DFT results

1. Y2MgGe2 (#127): HSE06 + spin-orbit coupling intrinsic Seebeck coefficient at room temperature 1 μV K⁻¹, intrinsic Seebeck coefficient at 600 K 3 μV K⁻¹, intrinsic Seebeck coefficient at 900 K 5 μV K⁻¹